Simulation summary

r²SCAN run on orthorhombic K2SiZn in Cmcm finished: ρ_calc = 2.33 g/cm3, decomposition energy (negative if stable) = 0 meV/atom, cohesive energy Ec = 2.06 eV per atom
r²SCAN run on cubic CoPRu in F-43m finished: ρ_calc = 8.35 g/cm3, decomposition energy (negative if stable) = 90 meV/atom, cohesive energy Ec = 5.20 eV per atom, DOS(EF) = 1.07 per eV per atom